Computed values

* palladium sulfide (Pd7S8) (P-4): DFT-r2SCAN density 6.01 g/cm³, energy above competing phases 118 meV/atom, cohesive energy 3.81 eV/atom, states at Fermi level 0.69 per eV per atom